Simulation summary

crystal	case	method	remark	result
amorphous In-Ga oxide (In:Ga = 1:5)	Ga atom (bonded to 4 O; 3.61 Å from the defect) at an O vacancy (charge +2; the missing O was bonded to 1 In and 2 Ga; nearest metals Ga at 2.1 Å, Ga at 2.4 Å, In at 2.5 Å, Ga at 3.6 Å and Ga at 3.6 Å)	HSE06 on r²SCAN geometries	such values missed their lab check; a learned potential made the glass; includes a lasting rearrangement of the glass	quadrupole coupling C_Q of ⁷¹Ga -22.2 MHz
non-crystalline Ga-Zn oxide of metal composition Ga:Zn = 2:1	Ga atom (bonded to 5 O; to 4 O without the defect; 2.59 Å from the defect) at interstitial H (charge +1; as a hydroxyl; nearest metals Ga at 2.4 Å, Zn at 2.5 Å, Ga at 2.6 Å, Ga at 3.0 Å and Ga at 3.1 Å)	DFT (r2SCAN)	such values missed their lab check; a learned potential made the glass	quadrupole coupling C_Q of ⁷¹Ga -18.4 MHz; field-gradient asymmetry η 0.67
amorphous indium gallium zinc oxide with an atomic ratio of In:Ga:Zn = 1:3:6	Ga atom (bonded to 4 O; 3.79 Å from the defect) at interstitial H (charge -1; as H on metal; nearest metals Zn at 1.6 Å, Zn at 1.7 Å, Zn at 2.9 Å, Zn at 3.1 Å and Zn at 3.2 Å)	DFT (r2SCAN)	such values missed their lab check; a learned potential made the glass; usually not the lowest form at this charge; includes a lasting rearrangement of the glass	quadrupole coupling C_Q of ⁷¹Ga 18.3 MHz; field-gradient asymmetry η 0.83
non-crystalline In-Ga oxide of metal composition In:Ga = 1:2	Ga atom (bonded to 5 O at 1.91 to 2.03 Å), quenched structure 3, no defects	HSE06 on r²SCAN geometries	such values missed their lab check; a learned potential made the glass	quadrupole coupling C_Q of ⁷¹Ga 16.0 MHz
Ga2O3 in the amorphous phase	Ga atom (bonded to 5 O; to 4 O without the defect; 3.69 Å from the defect) at an O vacancy (charge +2; the missing O was bonded to 3 Ga; nearest metals Ga at 2.0 Å, Ga at 2.2 Å, Ga at 2.6 Å, Ga at 3.1 Å and Ga at 3.4 Å)	LAK on r²SCAN geometries	such values missed their lab check; a learned potential made the glass	quadrupole coupling C_Q of ⁷¹Ga 11.4 MHz
non-crystalline Ga-Zn oxide of metal composition Ga:Zn = 5:1	Ga atom (bonded to 4 O; 3.01 Å from the defect) at interstitial H (charge -1; as H on metal; nearest metals Ga at 1.6 Å, Ga at 2.1 Å, Ga at 2.5 Å, Ga at 3.0 Å and Ga at 3.7 Å)	HSE06 on r²SCAN geometries	such values missed their lab check; a learned potential made the glass; usually not the lowest form at this charge; includes a lasting rearrangement of the glass	quadrupole coupling C_Q of ⁷¹Ga 9.7 MHz
non-crystalline Ga-Zn oxide of metal composition Ga:Zn = 1:2	Ga atom (bonded to 4 O; 3.79 Å from the defect) at an O vacancy with one H 4.0 Å away (charge -1; as H on metal; the missing O was bonded to 1 Ga and 2 Zn; the metals nearest to the vacant site are Zn at 1.4 Å, Zn at 1.7 Å, Ga at 2.1 Å, Ga at 3.1 Å and Zn at 3.2 Å)	LAK on r²SCAN geometries	such values missed their lab check; a learned potential made the glass; metals trap two of the electrons, and in HSE06 such forms are almost never as stable as charge +1	quadrupole coupling C_Q of ⁷¹Ga -18.7 MHz
amorphous indium gallium zinc oxide with an atomic ratio of In:Ga:Zn = 1:2:1	Ga atom (bonded to 5 O at 1.85 to 2.14 Å), quenched structure 7, no defects	HSE06 on r²SCAN geometries	such values missed their lab check; a learned potential made the glass	quadrupole coupling C_Q of ⁷¹Ga -23.8 MHz
amorphous In-Ga oxide (In:Ga = 2:1)	Ga atom (bonded to 4 O; 2.90 Å from the defect) at interstitial H (charge -1; as a hydroxyl; nearest metals In at 2.6 Å, In at 2.6 Å, Ga at 2.8 Å, Ga at 2.9 Å and In at 2.9 Å)	HSE06 on r²SCAN geometries	such values missed their lab check; a learned potential made the glass; it may ionize in a larger cell; metals trap two of the electrons, and in HSE06 such forms are almost never as stable as charge +1; includes a lasting rearrangement of the glass	quadrupole coupling C_Q of ⁷¹Ga 27.0 MHz
amorphous indium gallium zinc oxide with an atomic ratio of In:Ga:Zn = 1:4:1	Ga atom (neighbours O at 1.86, 1.88, 1.94 and 2.17 Å; H at 1.64 Å; nearest metal Ga at 3.00 Å; 1.64 Å from the defect) at an O vacancy holding one H (charge -1; as H on metal; the missing O was bonded to 1 In and 2 Ga; nearest metals In at 1.8 Å, Ga at 1.8 Å, Ga at 2.4 Å, Ga at 3.2 Å and Ga at 3.3 Å)	LAK on r²SCAN geometries	such values missed their lab check; a learned potential made the glass; metals trap two of the electrons, and in HSE06 such forms are almost never as stable as charge +1	quadrupole coupling C_Q of ⁷¹Ga -16.2 MHz; field-gradient asymmetry η 0.77
amorphous indium gallium zinc oxide with an atomic ratio of In:Ga:Zn = 3:2:1	Ga atom (bonded to 4 O; 2.56 Å from the defect) at interstitial H (charge -1; as a hydroxyl; nearest metals Ga at 2.3 Å, Ga at 2.6 Å, Zn at 2.6 Å, Ga at 2.7 Å and In at 2.9 Å)	DFT (r2SCAN)	such values missed their lab check; a learned potential made the glass; it may ionize in a larger cell; metals trap two of the electrons, and in HSE06 such forms are almost never as stable as charge +1	quadrupole coupling C_Q of ⁷¹Ga -24.2 MHz; field-gradient asymmetry η 0.86
amorphous indium gallium zinc oxide with an atomic ratio of In:Ga:Zn = 2:1:2	Ga atom (bonded to 5 O; 2.95 Å from the defect) at interstitial H (charge -1; as a hydroxyl; nearest metals In at 2.7 Å, Zn at 2.7 Å, Zn at 2.7 Å, Ga at 2.9 Å and Zn at 3.0 Å)	LAK on r²SCAN geometries	such values missed their lab check; a learned potential made the glass; metals trap two of the electrons, and in HSE06 such forms are almost never as stable as charge +1; includes a lasting rearrangement of the glass	quadrupole coupling C_Q of ⁷¹Ga -16.1 MHz
amorphous indium gallium zinc oxide with an atomic ratio of In:Ga:Zn = 1:1:2	Ga atom (bonded to 4 O; 3.35 Å from the defect) at an O vacancy (charge 0; the missing O was bonded to 2 In and 1 Ga; nearest metals Ga at 1.5 Å, In at 1.7 Å, In at 2.2 Å, Ga at 3.3 Å and Ga at 3.5 Å)	LAK on r²SCAN geometries	such values missed their lab check; a learned potential made the glass	quadrupole coupling C_Q of ⁷¹Ga 23.9 MHz
non-crystalline Ga-Zn oxide of metal composition Ga:Zn = 1:1	Ga atom (bonded to 6 O; to 5 O without the defect; 3.26 Å from the defect) at an O vacancy (charge +2; the missing O was bonded to 2 Ga and 1 Zn; nearest metals Zn at 1.6 Å, Ga at 2.2 Å, Ga at 2.6 Å, Zn at 3.2 Å and Ga at 3.3 Å)	DFT (r2SCAN)	such values missed their lab check; a learned potential made the glass; includes a lasting rearrangement of the glass	quadrupole coupling C_Q of ⁷¹Ga 20.8 MHz; field-gradient asymmetry η 0.48
amorphous InGaZnO4	Ga atom (bonded to 4 O; 3.54 Å from the defect) at interstitial H (charge +1; as a hydroxyl; nearest metals Ga at 2.3 Å, In at 2.5 Å, Zn at 2.5 Å, In at 2.8 Å and In at 3.4 Å)	LAK on r²SCAN geometries	such values missed their lab check; a learned potential made the glass; includes a lasting rearrangement of the glass	quadrupole coupling C_Q of ⁷¹Ga -13.7 MHz
amorphous indium gallium zinc oxide with an atomic ratio of In:Ga:Zn = 2:3:1	Ga atom (bonded to 4 O; 3.46 Å from the defect) at interstitial H (charge -1; as H on metal; nearest metals In at 1.9 Å, In at 2.0 Å, Ga at 3.0 Å, Ga at 3.2 Å and In at 3.4 Å)	DFT (r2SCAN)	such values missed their lab check; a learned potential made the glass; the structure isn't a minimum in HSE06; usually not the lowest form at this charge	quadrupole coupling C_Q of ⁷¹Ga 16.3 MHz; field-gradient asymmetry η 0.66